Compound  Case  Theory  Remark  Peak total electron-impact ionization cross section [Å²]  Electron energy at the peak of the ionization cross section [eV]
gaseous PF2Br  name: bromodifluorophosphine  binary-encounter-Bethe (BEB) theory on Hartree-Fock orbitals with an ωB97M-V threshold  not checked against measurements  8.02  82